Computed values

When BaNiCu2 in R3m (+2% biaxial strain in the (0001) plane, other dimensions held) is calculated with MACE-MPA-0 (machine-learned potential), the strain energy per atom is 8.568 meV/atom and the half-trace of the in-plane stress tensor (compression negative) is 3.031 GPa. When SrMnTeO6 in P312 is calculated with r2SCAN+rVV10, the electron effective mass is 1.03 m_0. We ran DFT-PBEsol on Zr4Ti3Al5V4 in I4mm (on the lattice of Zr4Ti3Mn5V4) and found that its mean NN distance is 2.592 angstrom and its average distance from the Al site to its first coordination shell is 2.781 angstrom. When Zn2Pb2SSe3 in P3m1 is calculated with MACE-MPA-0 (machine-learned potential), the average volume per atom is 29.9 Å^3/atom. When MgZnNa4Si2Se8 in Amm2 (at 1 GPa) is calculated with DFT-PBEsol, the average volume per atom is 25.8 Å^3/atom. When NiIn4Ag in P4/mmm (+1.5% biaxial strain in the (001) plane, other dimensions held) is calculated with MACE-MPA-0 (machine-learned potential), the strain energy per atom is 3.377 meV/atom and the half-trace of the in-plane stress tensor (compression negative) is 1.615 GPa. When Zn3AsCl3 in Pm is calculated with DFT (r2SCAN), the transverse sound velocity vt of the polycrystalline aggregate is 1.904 km/s and the elastic Debye temperature θD is 215.6 K. When NiAgGa4 in P4/mmm (-1% uniaxial strain along [001]) is calculated with DFT-PBEsol, the electronic DOS in a window of about ±0.2 eV centered on the Fermi energy is 0.344 states/eV per atom and the uniaxial stress σ (positive in tension) is -0.434 GPa.